First-principles data

ordered Cd0.75Zn0.25Te (P-43m, #215)
functional: HSEsol
net magnetization: 0.00 Bohr magnetons per atom

In4SbS8 (Cm, #8)
functional: DFT (PBEsol)
net magnetization: 0.00 Bohr magnetons per atom

cubic PbTiO3 (Pm-3m, #221)
functional: r2SCAN+rVV10
E_form: -2.58 eV/atom
experiment: PbTiO3 (distorted CaTiO3 type, P4mm): formation enthalpy = -286.5 kcal/mol (298 K)

YAgPb(11-21) slab (P-62m, #189)
functional: DFT (r2SCAN)
surface energy γ: 0.96 J m⁻²

Nb4O5 (P42/nmc)
functional: DFT (PBEsol)
net magnetization: 0.00 Bohr magnetons per atom

La4P3S (Cmmm)
functional: DFT (r2SCAN)
bulk elastic modulus: 79 GPa

InV2O6(201) slab (C2/m, #12)
functional: DFT (r2SCAN)
surface energy γ: 0.79 J m⁻²

RuSi2 (Cmce)
functional: MPB, on r2SCAN with the gap of HSE06
remark: the shortest wavelength that was tried
minimum wavelength for anomalous GVD in a waveguide: 1229 nm